Formula & Space group & System & Method & Calculated largest spacing between adjacent energy levels near the Fermi level [eV] & Calculated ε(lowest unoccupied) − ε(highest occupied) [eV] \\
\hline
InGaSTe & Pm & neutral S vacancy (next to 1 Ga and 2 In), 32-atom cell & GAM & 0.527 & 0.527 \\